First-principles data

* rhombohedral InGaZnO4 (R3m) with W substituting for 25% of the In (3.1×10²¹ dopants per cm³), gallium and zinc occupying different crystal layers, neutral dopant superlattice, r2SCAN cell parameters of the undoped host, SOC excluded: TASK on r2SCAN geometries (remark: not checked against measurements; dopant states pin the Fermi level, so the carrier count is an estimate) ε_F − ε_c 0.326 eV